Within DFT (PBEsol), LaCoSb₂ (space group P4/nmm, tetragonal) is found to have a G of 42 GPa and a Young's modulus E of 106 GPa.
Within DFT (r2SCAN), YGa₃N₄ (space group Cm, monoclinic) is found to have a G of 57 GPa and a Young's modulus E of 153 GPa.
Within r2SCAN+U, CaZn₃Ti₄O₁₂ (space group Im3̄, cubic) is found to have a G of 116 GPa and a Young's modulus E of 296 GPa.
AgZn3 (space group P-6m2) was studied in DFT (r2SCAN), where its G equals 38 GPa and its Young's modulus E equals 100 GPa.